First-principles data

Formula  Space group  System  Method  Remark  Lattice thermal conductivity κL of an individual 100 nm crystallite along the a axis [W/mK]  b-axis κph within one 100 nm crystallite [W/mK]  Grain-interior phonon thermal conductivity parallel to c at 100 nm grain size [W/mK]
Bi2NiZrO6  P21/c, No. 14  at 300 K  r2SCAN+U  -  1.5  1.4  1.4
MnAl2SeS3  P1, No. 1  at 300 K  r2SCAN  -  3.8  3.9  4.7
SrPtRuO6  P312, No. 149  at 300 K  r2SCAN  metallic, and in good metals electrons carry most of the heat; the lattice part leaves out scattering by electrons, so may be too high  5.2  5.2  2.1
BaZrGe2O7  C2  at 600 K  r2SCAN  -  2.0  1.4  2.1
Zn2Fe(PO4)2  P-1, No. 2  at 300 K  r2SCAN+U  -  1.9  1.9  1.8
CsMgBr3  P63/mmc, No. 194  at 300 K  r2SCAN+rVV10  -  0.42  0.42  1.9
SrCuCrS3  P21/m  at 300 K  r2SCAN  -  1.2  3.2  1.6
Cd2B2O5  P-1, No. 2  at 300 K  r2SCAN  -  2.2  1.8  1.7
Mg2CoF6  R3  at 300 K  r2SCAN+U  -  4.3  4.3  3.9
Sr2CoWO6  P21/c  at 600 K  r2SCAN+U  -  1.8  1.7  1.8
Ba2GeSb4S10  P42/mbc, No. 135  at 300 K  r2SCAN+rVV10  -  0.48  0.48  0.62
Ca5MgTe6  C2/m, No. 12  at 300 K  r2SCAN+rVV10  -  2.8  2.4  2.8
Ca2InTaO6  P21/c  at 300 K  r2SCAN  -  3.6  3.4  3.7
SrMn(PO4)2  P-3, No. 147  at 300 K  r2SCAN+U  -  3.0  3.0  1.5
BaBiO2I  Cmcm  at 600 K  r2SCAN  -  1.2  0.38  2.0
CaAlO(BO3)  Ccc2, No. 37  at 600 K  r2SCAN  -  1.8  1.4  2.6
LuV2O6  P-1  at 300 K  r2SCAN+U  -  2.8  2.8  3.9
Ca2Ge3O8  C2/m, No. 12  at 300 K  r2SCAN  -  4.1  4.7  6.1
Sr3TeS2  P-3m1, No. 164  at 300 K  r2SCAN+rVV10  -  3.3  3.3  3.0
Hg6Si2O7  C2/m, No. 12  at 300 K  r2SCAN  -  2.2  0.73  0.69
HfF4  P21/c, No. 14  at 600 K  r2SCAN  -  2.5  2.5  2.1
Lu2Mo3O12  C2/c, No. 15  at 300 K  r2SCAN  -  1.3  1.5  1.2
Cu2ZnHfS4  I-42m, No. 121  at 300 K  r2SCAN  -  2.4  2.4  2.1
Ca2HfO4  Pbam, No. 55  at 600 K  r2SCAN  -  2.6  2.4  5.7
InSbS4  P2/m, No. 10  at 300 K  r2SCAN+rVV10  -  6.1  7.2  0.86
CoGa2S4  I-42m, No. 121  at 600 K  r2SCAN  -  5.0  5.0  4.0
SbTeI  C2/m, No. 12  at 300 K  r2SCAN+rVV10  -  0.35  2.0  0.44
Sc3GaO6  R-3, No. 148  at 300 K  r2SCAN  -  7.9  7.9  7.0
Zn3Te2Se  Cc, No. 9  at 300 K  r2SCAN+rVV10  -  4.9  4.4  4.9
SrCa2As2  P-3m1  at 300 K  r2SCAN+rVV10  -  2.5  2.5  2.8
IrIn3  Pnma, No. 62  at 600 K  r2SCAN  metallic, and in good metals electrons carry most of the heat; the lattice part leaves out scattering by electrons, so may be too high  0.87  1.1  0.87
BaDy2MnO5  Pnma, No. 62  at 600 K  r2SCAN+U  -  1.6  1.9  1.4